{"compound": "Zr5AuIn2", "space_group": "P4/mmm, #123", "method": "PBEsol", "mass density [g cm⁻³]": 8.81, "E_hull (compound itself excluded from the hull) [meV per atom]": 41, "density of states at the Fermi level [per eV per atom]": 0.98}
{"compound": "TlAgHgSe3", "space_group": "Cm, #8", "method": "HSE06", "mass density [g cm⁻³]": 7.05, "E_hull (compound itself excluded from the hull) [meV per atom]": 7}